DFT results

zincblende MgSe in F-43m, (110) slab, 10.5 Å film | DFT-PBEsol | nearest-neighbor distance averaged over all atoms 2.529 Å | film thickness (nucleus to nucleus) 8.685 Å | closest atom–atom distance 2.495 Å
Pt5CoFe4 in P4/mmm, (110) slab, 7.6 Å film | DFT-PBEsol | nearest-neighbor distance averaged over all atoms 2.586 Å | film thickness (nucleus to nucleus) 5.652 Å | closest atom–atom distance 2.506 Å